Calculated properties

With DD-r2SCAN + one-dimensional multiphonon theory with HSE06 coupling, we obtain for substitutional W on the Hf site (W(Hf)) in HZO (Pc) (net spin 3 μB at charge -1 and 2 μB at charge -2) (remark: one charge is never the lowest (negative U); from an extrapolated curve; such values missed their lab check badly, and real capture can be far faster) an electron capture cross-section σn at 300 K via direct multiphonon emission, defect charge q = -1 before capture of 1.6e-16 cm².

With ωB97M-V//ωB97X-D3(BJ), we obtain for gaseous SnMe2Cl2 (name: dichlorodimethyltin) (remark: not checked against measurements) an ionization energy without geometry relaxation of 10.48 eV, an adiabatic ionization energy of 9.78 eV, an electron affinity E(optimized neutral) − E(optimized anion) of 1.14 eV and a vertical detachment energy (VDE) of the anion of 2.87 eV.

Calculations on a rearranged configuration of a-Al2O3 with surface OH after HCl adsorption at 5.4 molecules/nm² (1.11 nm² cell) with r2SCAN+rVV10 (remark: a rebuilt layer, which a real surface needn't reach; one patch of a glass that a learned potential made) yield a pre-modification mean Bader charge of surface O that becomes bonded to 1 added H of -1.62 e, a mean Bader charge of surface O bonded to 1 added H, after modification of -1.46 e, a mean O–Al back-bond length before modification, for back bonds that stay intact, surface O bonded to 1 of the added H of 1.863 Å and a mean O–Al back-bond length after modification, intact back bonds of surface O bonded to 1 added H of 1.842 Å.

With r2SCAN+rVV10//rev-vdW-DF2, we obtain for the reaction CH3CH(CH3)NC(CH3)NC(CH3)CH3* → CH3CH(CH3)NC(CH3)NC(CH2)CH3* + H* on Ni-terminated δ-Ni2Si(100) (axes b < a < c) (remark: the same calculation in rev-vdW-DF2 missed its lab check) an ETS − EIS, with the adsorbed reactant as initial state of 0.59 eV and a transition-state energy referenced to the vapor-phase reactant of -2.21 eV.

With rev-vdW-DF2, we obtain for CH3CH2CH2C/Ni(111) a net adsorbate charge (Bader partitioning of the electron density) of -0.29 e, a ΔΦ upon adsorption (1 adsorbate per 0.85 nm²) of -0.70 eV and a highest harmonic vibrational frequency of the adsorbate of 3008 cm-1.

Calculations on a Zn atom (bonded to 4 O; 3.43 Å from the defect) at interstitial H (charge -1; as H on metal; nearest metals Ga at 1.6 Å, Zn at 2.1 Å, Ga at 3.2 Å, Zn at 3.4 Å and In at 3.7 Å) in amorphous InGaZnO4 of low density (4.75 g/cm³) with r2SCAN (remark: not checked against measurements; a learned potential made the glass; usually not the lowest form at this charge; without the cell's charged background, about 0.2 eV higher per unit of positive charge; with the core hole its sign may differ) yield a Zn 1s binding energy shift in the initial-state approximation, relative to the Zn mean in the pristine film of -0.32 eV and an initial-state Zn 1s core-level binding energy shift relative to the same atom in the defect-free structure of -0.08 eV.

With r2SCAN, we obtain for an O atom (bonded to 2 In and 1 Zn; to 3 In and 1 Zn without the defect; 1.85 Å from the defect) at interstitial H (charge -1; as a hydroxyl; nearest metals In at 2.6 Å, Zn at 2.6 Å, In at 2.7 Å, In at 2.8 Å and Zn at 2.9 Å) in a-InGaZnO (In:Ga:Zn = 10:1:1) (remark: not checked against measurements; a learned potential made the glass; it may ionize in a larger cell; metals trap two of the electrons, and in HSE06 such forms are almost never as stable as charge +1; without the cell's charged background, about 0.2 eV higher per unit of positive charge; with the core hole its sign may differ) an O 1s binding energy shift in the initial-state approximation, relative to the O mean in the pristine film of -0.24 eV and an initial-state O 1s core-level binding energy shift relative to the same atom in the defect-free structure of -0.50 eV.

Calculations on the RhF6/H2O thermal ALD process for Rh on Rh(111) (doses: 10 Pa for 2 s then 100 Pa for 10 s, with 5 s purges) with a mean-field microkinetic model on RPBE//rev-vdW-DF2 (worse than guessing on published processes) (remark: this model missed its lab check; etching; that may be false, as this functional puts deposition too far uphill; etching may be this functional's error) yield a net areal density of Rh atoms added per cycle at 400 °C of -2.0 atoms/nm².

With PBE0-D3(BJ)//ωB97X-D3(BJ), we obtain for the gas-phase dissociative electron attachment e⁻ + SiH(OMe) → SiH + OCH3⁻ (remark: not checked against measurements) a thermodynamic energy threshold E_thr at 0 K of 3.04 eV.

Calculations on GaCl3 adsorbed on hydroxylated anatase TiO2(001), with 4.7 terminal OH per nm² (coverage 0.78 per nm², intact) with r2SCAN+rVV10 (remark: the real surface's reconstruction is left out) yield a Bader net charge on the adsorbed molecule or its fragments of -0.06 e and a vacuum level shift ΔE_vac due to adsorption of 0.62 eV.

Calculations on an H atom (neighbours Ga at 1.66 Å (which has 4 O), Ga at 1.77 Å (4 O); nearest O at 2.62 and 2.66 Å) at an O vacancy holding one H (charge 0; as H on metal; the missing O was bonded to 3 Ga; nearest metals Ga at 1.8 Å, Ga at 1.8 Å, Ga at 2.4 Å, Ga at 3.4 Å and Ga at 3.5 Å) in amorphous In-Ga-O with In:Ga = 1:5 with LAK on r2SCAN geometries (remark: a learned potential made the glass; this form is never the stable one in HSE06) yield a s-channel spin population in the atom's projector augmented-wave sphere of 0.001 electrons.

With PBE0-D3(BJ)//ωB97X-D3(BJ), we obtain for gaseous ScCl2(SH) (name: dichloro(sulfanyl)scandium) (remark: not checked against measurements) an ionization energy without geometry relaxation of 10.19 eV, an adiabatic ionization energy of 9.52 eV, an EA_v of 1.48 eV, an electron affinity E(optimized neutral) − E(optimized anion) of 1.71 eV and a vertical detachment energy (VDE) of the anion of 1.96 eV.

Calculations on gaseous MeCN (name: acetonitrile) with binary-encounter-Bethe (BEB) theory on Hartree-Fock orbitals with an ωB97M-V threshold (remark: not checked against measurements) yield a total ionization cross section at an incident electron energy of 15 eV of 0.410 Å², a total ionization cross section at an incident electron energy of 20 eV of 1.50 Å², a total ionization cross section at an incident electron energy of 30 eV of 3.45 Å², a total ionization cross section at an incident electron energy of 50 eV of 5.24 Å², a total ionization cross section at an incident electron energy of 70 eV of 5.73 Å² and a total ionization cross section at an incident electron energy of 100 eV of 5.71 Å².

With rev-vdW-DF2, we obtain for the elementary step Si2H6* + Br* → SiH3SiH2* + HBr* on Mo(111) (remark: not checked against measurements) a reaction energy at infinite separation of the adsorbed species of 0.92 eV.

Calculations on one Ne atom in non-crystalline SiO2 (at one cell's lowest site, centred 2.95 Å from the nearest atom of the undisturbed glass, closest contact Ne to O 2.97 Å) with r2SCAN on r2SCAN+rVV10 geometries (remark: not checked against measurements; a learned potential made the glass) yield an energy of solution from the gas phase (negative if energetically favourable) of -0.06 eV.

With r2SCAN on HSE06 geometries, we obtain for a vacancy of Mg in MgO (Fm-3m) (charge 0, spin 1, about D4h symmetry) (remark: HSE06, which gave the structure, may spread the hole too far) a total net spin on magnesium atoms of -0.04 electrons and a total net spin on oxygen atoms of 2.04 electrons.

Calculations on a vacancy of Hf in monoclinic HfO2 (P21/c) (net spin 1 μB at charge +1 and 0 μB at charge 0) with DD-r2SCAN (remark: the same atoms are lower as another defect; such values missed their lab check) yield a relaxation energy in charge state +1, from the equilibrium geometry of charge state 0 of 1.17 eV, a SHR in charge state +1, from the geometry of charge state 0 of 34, an effective vibrational quantum ħΩ at charge +1 along the generalized coordinate Q between charge states +1 and 0 of 29 meV, a relaxation energy in charge state 0, from the equilibrium geometry of charge state +1 of 1.52 eV, a SHR in charge state 0, from the geometry of charge state +1 of 41 and an effective vibrational quantum ħΩ at charge 0 along the generalized coordinate Q between charge states +1 and 0 of 33 meV.

With r2SCAN+rVV10, we obtain for the reaction [C3H6Cl2Si]H* + RuO4 → [C3H6Cl2Si]ORuO2(OH)* at a full inhibitor layer of trichloro(propyl)silane (bound by Si(nPr)Cl3 → SiC3H7Cl2* + Cl*; 2.0 per nm²) on clean Cu(111) (1.48 nm² cell) (remark: an unconfirmed saddle) a TS bond length of the reacting H–O pair of 1.08 Å, a TS bond length of the reacting C–O pair of 2.45 Å and a TS bond length of the reacting C–H pair of 1.61 Å.

With transition-state theory on r2SCAN+rVV10, we obtain for tetraisopropoxohafnium adsorbed on a full inhibitor layer of acetylacetone (enol) (bound by Hacac → C5H7O2* + ½ H2; 2.7 per nm²), less one molecule per cell, on clean W(110) (1.48 nm² cell, gas at 10 Pa) (remark: not checked against measurements; with estimated vibrations) a lg θeq for molecular adsorption at 250 °C, with no reactions considered of -4.8.

Calculations on Os on Si's site in 4H-SiC (P63mc) (in its lowest form at each charge) with DD-r2SCAN (remark: not checked against measurements) yield a (−1/0) acceptor level above the valence band of 2.94 eV, a pressure derivative of the (0/-1) level position above the valence-band maximum of 5 meV/GPa and a pressure coefficient of EC − ε(0/-1) of -2 meV/GPa.

Calculations on Ru(C2H5)(CO)* dissociation into Ru(C2H5)* and CO* on Ru(10-11) with harmonic transition-state theory on RPBE//rev-vdW-DF2 yield a log10 of the forward rate constant in s⁻¹ at 200 °C of 13.0, a log10 of the forward rate constant in s⁻¹ at 300 °C of 13.1, a log10 of the forward rate constant in s⁻¹ at 400 °C of 13.1 and a log10 of the reverse rate constant in s⁻¹ at 300 °C, per site at unit coverages of 7.6.

Calculations on the reaction CH3CH2CH3* → CH3CH2CH2* + H* on Al-terminated Al3Ta(110) with rev-vdW-DF2 (remark: not checked against measurements) yield a reaction energy at infinite separation of the adsorbed species of 0.56 eV.

Calculations on NbS (P-6m2) (averaged over orientations, single crystal with fully diffuse surfaces) with RPBE + a Boltzmann size-effect model (remark: not checked against measurements; its bulk resistivity comes from a calculation that missed its lab check) yield a thin-film resistivity at 295 K and 5 nm thickness of 29.7 μΩ·cm, a thin-film resistivity at 295 K and 10 nm thickness of 25.4 μΩ·cm, a thin-film resistivity at 295 K and 20 nm thickness of 23.3 μΩ·cm and a thin-film resistivity at 295 K and 50 nm thickness of 22.2 μΩ·cm.

With r2SCAN, we obtain for a Zn atom (bonded to 3 O and 1 H; to 4 O without the defect; 1.65 Å from the defect) at interstitial H (charge -1; as H on metal; nearest metals Zn at 1.6 Å, Zn at 1.6 Å, In at 2.7 Å, Zn at 3.1 Å and Zn at 3.2 Å) in amorphous In-Ga-Zn oxide (In:Ga:Zn = 1:3:6) (remark: not checked against measurements; a learned potential made the glass; usually not the lowest form at this charge; includes a lasting rearrangement of the glass; without the cell's charged background, about 0.2 eV higher per unit of positive charge; with the core hole its sign may differ) a Zn 1s binding energy shift in the initial-state approximation, relative to the Zn mean in the pristine film of 0.27 eV and an initial-state Zn 1s core-level binding energy shift relative to the same atom in the defect-free structure of 0.14 eV.